Simulation summary

amorphous Al2O3 surface bearing 7.2 OH groups per nm², reaction O-H* + SiMe3(NMe2) → O-SiMe3* + HNMe2 (first ligand exchange), periodic surface cell, 1.11 nm² / r²SCAN+rVV10 (remark: one patch of a glass that a learned potential made) / Si-O bond length of the newly formed bond in the product 1.68 Å
bare TiN(100) slab, inhibitor layer of HCOOH (bound by HCOOH → CHO2* + ½ H2), simulation cell cross-section 1.78 nm² / RPBE//r²SCAN+rVV10 (remark: r2SCAN+rVV10 missed its lab check on layers' densities and losses; its electronic state is in doubt) / reaction energy per additional molecule on increasing the coverage from 3.9 to 4.5 nm⁻² -1.36 eV / reaction energy per additional molecule on increasing the coverage from 4.5 to 5 nm⁻² -1.23 eV / reaction energy per additional molecule on increasing the coverage from 5 to 5.6 nm⁻² -1.00 eV / reaction energy per additional molecule on increasing the coverage from 5.6 to 6.2 nm⁻² 0.58 eV
amorphous phase of InGaZnO4 (3 K/ps quench), O atom (bonded to 2 In and 1 Ga; 2.64 Å from the defect) at interstitial H (charge -1; as H on metal; nearest metals In at 1.9 Å, In at 2.0 Å, Ga at 2.7 Å, Ga at 2.8 Å and Zn at 3.0 Å) / DFT (r2SCAN) (remark: such values missed their lab check; a learned potential made the glass; usually not the lowest form at this charge) / ¹⁷O quadrupole coupling constant (C_Q) 4.93 MHz / quadrupolar asymmetry 0.24
amorphous SiO2 surface bearing 4.1 OH groups per nm², reaction O-SiHCl2* + H2O → O-SiHCl(OH)* + HCl (co-reactant's ligand exchange; following O-H* + SiHCl3 → O-SiHCl2* + HCl; the grafted Si is bonded to one O of the surface), periodic surface cell, 1.45 nm² / HSE06-D3(BJ)//r²SCAN+rVV10 (remark: r2SCAN+rVV10 missed its lab check on barriers; one patch of a glass that a learned potential made) / E_a from the adsorbed state 0.60 eV / E_TS relative to separated reactants 0.06 eV / reverse barrier from the adsorbed products 0.64 eV / E_a,overall incl. desorption (largest energy increase from any state to a later one) 0.60 eV
amorphous In-Ga-Zn oxide (In:Ga:Zn = 1:2:1), In atom (with a share of the trapped electrons; neighbours O at 2.11, 2.13, 2.31 and 2.50 Å; nearest metal In at 2.92 Å; 2.64 Å from the defect) at interstitial H (charge -1; as a hydroxyl; nearest metals In at 2.5 Å, In at 2.6 Å, In at 2.6 Å, Ga at 2.9 Å and In at 3.0 Å) / DFT (r2SCAN) (remark: a learned potential made the glass; it may ionize in a larger cell; metals trap two of the electrons, and in HSE06 such forms are almost never as stable as charge +1; includes a lasting rearrangement of the glass) / increase in s-electron count within the atomic sphere relative to the same atom without the defect 0.18
one B-for-Si substitution 1.5 Å deep in CoSi2(111) with Si termination / BEEF-vdW on rescaled rev-vdW-DF2 geometries (remark: the same calculation in rev-vdW-DF2 missed its lab check on pure metals; the thin clean slab is slightly more stable with its upper planes slid; reference state: a whole plane shifted sideways, so it may depend on the slab's size) / energy change on moving the impurity to this site from an equivalent site 6.1 Å below the surface -0.01 eV
HF-mediated In–N bond scission in aqueous [In(OH)3–NH2]⁻ (cluster model for InN in alkaline media), 3 extra explicit H2O, [etchant] = 1 M, incoming ligand coordinates to the metal first / PBE0-D3(BJ)/SMD//B3LYP-D4 (remark: this method missed its lab check; includes the metal's uptake of water; the metal may hold too few waters) / Gibbs energy change ΔG for forming the prereaction complex from the separated reactants at 25 °C -82.8 kJ mol⁻¹ / Gibbs free energy change at 25 °C from the separated reactants to transition state 1 (In-F bond-forming step) -59.5 kJ mol⁻¹ / ΔG(separated reactants → intermediate) at 25 °C, with the bond still intact and a new ligand other than water on the metal -95.5 kJ mol⁻¹ / G(TS2) − G(separated reactants) for the In–N bond-breaking step at 25 °C -60.0 kJ mol⁻¹ / G(product complex) − G(separated reactants) at 25 °C -62.0 kJ mol⁻¹
SiMe4 adsorbed on β-Si3N4(0001) with 6.0 OH and 6.0 NH per nm², non-dissociative adsorption, θ = 0.67 nm⁻² / RPBE-D3//r²SCAN+rVV10 (remark: not checked against measurements; the surface is metastable, as it has a lower form) / E_slab+ads − E_slab − E_ads,free -0.38 eV
4H-SiC (space group P63mc), Cl on C's site next to a vacancy of Si, 4H polytype, charge 0, spin 1/2, on the hexagonal site of C and the quasi-cubic site of Si, about C1 symmetry, nucleus: C with 4 Si at 1.87 to 1.90 Å, 2.93 Å from the atom with the most spin / r²SCAN on HSE06 geometries / spin-up minus spin-down electron count in the atom's Voronoi cell 0.029 electrons
freestanding HfO2 membrane with (100) faces and 6 cation layers, derived from the antipolar orthorhombic Pbca polymorph, 1 O removed from each face of the 26 Å² slab cell with 2 F added for each one, indexed using cell edges of 10.0, 5.2 and 5.0 Å / LDA on r²SCAN+rVV10 geometries (remark: not checked against measurements) / surface energy (mean of both faces, relative to the crystal and free HF and H2O at 0 K) 0.55 J/m2 / energy with respect to the bulk monoclinic (P21/c) phase and isolated HF and H2O molecules at 0 K 178.9 meV per cation / parent-crystal ΔE vs. bulk monoclinic (P21/c) 28.9 meV per cation / reaction energy ΔE_r of the pristine film with HF, releasing H2O, per O replaced by 2 F (negative if favourable) -2.658 eV / absolute electrostatic potential energy difference between the vacuum regions on either side of the slab 0.00 eV
Mo substituting for Si at the coincidence interface of tetragonal MoSi2(110) with β-Si3N4(0001), interface area per antisite atom 0.53 nm², commensurate at 3:1 surface cells, 29.9° twist, Si3N4 strains 3.1% / 2.8% / DFT (PBEsol) (remark: the same calculation in r2SCAN missed its lab check; an idealized interface, with no sites tried inside the Si3N4; the fracture surfaces are metastable; includes a transfer of charge that parted faces wouldn't have) / Rice–Wang ΔW_sep per antisite atom, antisite on the Si3N4 fracture surface (negative = embrittling) 2.62 eV
surface step Zn(C2H5)(acac)* → Zn(C2H5)* + acac* on the Ru(0001) surface, acac: acetylacetonate / RPBE//rev-vdW-DF2 (remark: the top lies below the separated reactants or products) / barrier height from the adsorbed reactant to the transition state -0.05 eV / apparent activation barrier, referenced to the gas-phase reactant 0.00 eV